DFT results

Task: estimate the r2SCAN result for the Be interstitial adjacent to a Fe substitutional on Ga in gallium nitride (charge +2, Cs symmetry, local vibrational mode: the 5th highest of 5, in a phonon gap).
Answer: fraction of the mode's kinetic energy on an N atom 1.68 Å from the defect's Be (larger fraction of 2 such atoms) 0.36, KE(N)/KE(mode) for N at 1.68 Å from defect Be (lower ratio of 2 such atoms) 0.23, kinetic energy distribution (KED) fraction for the Be atom in the defect 0.15, normalized kinetic energy distribution (KED) weight in the mode for a neighboring N atom 1.66 Å away from the defect's Be 0.07, kinetic energy fraction of the mode localized on the larger contributor of the 2 Ga neighbors at 2.27 Å from the defect Be 0.06 and lower of the kinetic energy distribution (KED) fractions for the 2 gallium atoms 2.27 Å from the defect's beryllium 0.04